| Formula | Space group | Theory | Excess of the smallest direct bandgap over the fundamental bandgap at the DD-r2SCANH level [eV] |
|---|---|---|---|
| Ba4SnS5 | R-3m | DD-r²SCANH with spin-orbit coupling | 0.43 |
| CuInSiS₄ | I4̄ | DD-r²SCANH with spin-orbit coupling | 0.05 |
| In2AlAs3 | I-4m2 | DD-r²SCANH with spin-orbit coupling | 0.00 |
| TaAsO₄ | Pnna | DD-r²SCANH with spin-orbit coupling | 0.14 |
| Sn₂O₃ | R3̄ | DD-r²SCANH with spin-orbit coupling | 0.32 |
| weberite-type Na₂Te₂O₇ | - | DD-r²SCANH with spin-orbit coupling | 0.02 |
| Al₂BiSb | I4̄2d | DD-r²SCANH with spin-orbit coupling | 0.00 |
| Pb2BrCl3 | C2/m | DD-r²SCANH with spin-orbit coupling | 0.11 |
| LiTaF₆ | R3̄ | DD-r²SCANH with spin-orbit coupling | 0.06 |
| wurtz-stannite Ag₂CdSiS₄ | - | DD-r²SCANH with spin-orbit coupling | 0.00 |
| AgZn₂AlO₄ | I4̄2m | DD-r²SCANH with spin-orbit coupling | 0.52 |
| MgZr₂O₅ | Cmcm | DD-r²SCANH with spin-orbit coupling | 0.13 |